crystal	space group	system	theory	remark	result
RhCoNi2	C2/m	-	DFT-r2SCAN	-	theoretical band gap 0.0 eV
In2GaP3	P3m1	-	DFT-PBE	-	shear modulus (Hill average) 35.34 GPa; Young's modulus (Hill average) 89.39 GPa; elastic constant C11 114.8 GPa; elastic constant C12 38.72 GPa; elastic constant C13 33.35 GPa
ordered AlP0.5Sb0.5	P-4m2	-	r²SCAN+rVV10	-	volume 25 Å³/atom
MnCoNi6	P4/mmm	-1.6% equibiaxial strain in (001)	DFT-PBE	-	density of states within about 0.2 eV of the Fermi level 1.114 states/eV per atom; spin polarisation near the Fermi level -60.75 %; largest spin moment on one atom 3.126 μB
SrCa2F6	P-3m1	-	DFT-r2SCAN	-	hole mass (harmonic mean over directions) 2.567 m_e; shear modulus (Hill average) 39.35 GPa; Young's modulus (Hill average) 102.0 GPa; elastic constant C11 131.0 GPa; elastic constant C12 57.20 GPa
W3MoSe4Te4	Pmm2	-	DFT-HSE06	-	theoretical band gap 1.2 eV
GeSi3C3Sn	Pm	-	PET-OMat-S (machine-learned potential)	-	shear modulus (Hill average) 84.79 GPa; Young's modulus (Hill average) 209.5 GPa
YHg	Pm-3m	-	WC+SOC	-	density of states within about 0.2 eV of the Fermi level 1.097 states/eV per atom; mean Fermi velocity 3.265 10⁵ m/s
AuAlAsCl	P3m1	-	PBE+rVV10L	doubtful: it includes the strain energy of another functional's geometry	formation energy -0.1 eV/atom
HfWZr2Si4	Pm	-	revTPSS	-	density of states within about 0.2 eV of the Fermi level 0.488 states/eV per atom
NbTa2O6	P-3m1	-	DFT-PBE	-	lowest optical phonon at the zone centre (negative if imaginary) -214.2 cm⁻¹
Pb3GeTe4	P4/mmm	-	SevenNet-0 (machine-learned potential)	-	volume 34 Å³/atom